Computed values

compound & space group & functional & result & measured \\
\hline
scandium tellurate & No. 150 & r2SCAN+rVV10 & electron DOS mass 0.97 mₑ; density of states effective mass of holes m$_{dh}$ 11.96 mₑ; minimum energy separation to the next conduction band for states near the CBM 0.32 eV; minimum directional electron effective mass 0.82 mₑ; electron effective mass in the heaviest direction 1.49 mₑ; absolute CBM offset between spin channels 0.00 eV & - \\
Ag$_{31}$Pb$_2$Cu$_{16}$O$_4$(PO$_4$)$_{15}$ & No. 1 & r2SCAN, without spin-orbit coupling, at 300 K & electron DOS mass 3.56 mₑ; density of states effective mass of holes m$_{dh}$ 5.20 mₑ & - \\
Sr$_2$BiTaO$_6$ & No. 14 & r2SCAN+rVV10 & electron DOS mass 0.56 mₑ; density of states effective mass of holes m$_{dh}$ 1.02 mₑ; minimum energy separation to the next conduction band for states near the CBM 0.22 eV; minimum directional electron effective mass 0.51 mₑ; electron effective mass in the heaviest direction 0.70 mₑ; absolute CBM offset between spin channels 0.00 eV & - \\
rutile zinc fluoride & No. 136 & r2SCAN+rVV10 & electron DOS mass 0.45 mₑ; density of states effective mass of holes m$_{dh}$ 3.96 mₑ; minimum directional electron effective mass 0.43 mₑ; electron effective mass in the heaviest direction 0.47 mₑ; absolute CBM offset between spin channels 0.00 eV; minimum energy spacing between the highest and second-highest valence bands near the band edge 0.00 eV & - \\
germanium diselenide & No. 43 & r2SCAN+rVV10, without spin-orbit coupling, at 300 K & electron DOS mass 2.99 mₑ; density of states effective mass of holes m$_{dh}$ 6.71 mₑ & - \\
Ac3TaO7 & Cmcm & r2SCAN+rVV10 & electron DOS mass 4.48 mₑ; density of states effective mass of holes m$_{dh}$ 4.31 mₑ; minimum energy separation to the next conduction band for states near the CBM 0.07 eV; minimum directional electron effective mass 0.74 mₑ; electron effective mass in the heaviest direction 6.22 mₑ; absolute CBM offset between spin channels 0.00 eV & - \\
Li$_2$GaBS$_4$ & No. 7 & a calculation of effective masses (r2SCAN on HSE06's structure, without spin-orbit coupling) & electron DOS mass 0.77 mₑ; density of states effective mass of holes m$_{dh}$ 1.95 mₑ; ⟨m$_h$*⟩ 1.48 mₑ; minimum energy separation to the next conduction band for states near the CBM 0.22 eV; minimum directional electron effective mass 0.58 mₑ; electron effective mass in the heaviest direction 0.99 mₑ & - \\
alpha-magnesium sesquicarbide & - & r²SCAN & electron DOS mass 0.92 mₑ; density of states effective mass of holes m$_{dh}$ 2.91 mₑ; minimum energy separation to the next conduction band for states near the CBM 0.00 eV; minimum directional electron effective mass 0.39 mₑ; electron effective mass in the heaviest direction 0.72 mₑ; absolute CBM offset between spin channels 0.00 eV & - \\
BaSr$_2$As$_2$S$_6$ & No. 9 & r²SCAN & electron DOS mass 6.07 mₑ; density of states effective mass of holes m$_{dh}$ 4.07 mₑ; minimum energy separation to the next conduction band for states near the CBM 0.01 eV; minimum directional electron effective mass 1.96 mₑ; electron effective mass in the heaviest direction 2.83 mₑ; absolute CBM offset between spin channels 0.00 eV & - \\
NaBiTiO$_4$ & No. 13 & r2SCAN+rVV10 & electron DOS mass 2.55 mₑ; density of states effective mass of holes m$_{dh}$ 3.65 mₑ; minimum energy separation to the next conduction band for states near the CBM 0.00 eV; minimum directional electron effective mass 0.49 mₑ; absolute CBM offset between spin channels 0.00 eV; CB to CB+1 separation ΔE at the CBM k-point 0.22 eV & - \\
ScSbO$_4$ & No. 14 & r2SCAN+rVV10 & electron DOS mass 0.49 mₑ; density of states effective mass of holes m$_{dh}$ 1.87 mₑ; minimum energy separation to the next conduction band for states near the CBM 0.91 eV; minimum directional electron effective mass 0.43 mₑ; electron effective mass in the heaviest direction 0.61 mₑ; absolute CBM offset between spin channels 0.00 eV & - \\
cadmium fluoride & No. 136 & r2SCAN+rVV10 & electron DOS mass 0.45 mₑ; density of states effective mass of holes m$_{dh}$ 3.49 mₑ; minimum directional electron effective mass 0.42 mₑ; electron effective mass in the heaviest direction 0.46 mₑ; absolute CBM offset between spin channels 0.00 eV; minimum energy spacing between the highest and second-highest valence bands near the band edge 0.00 eV & CdF2 (Fm-3m): electron mass 0.4 m_e \\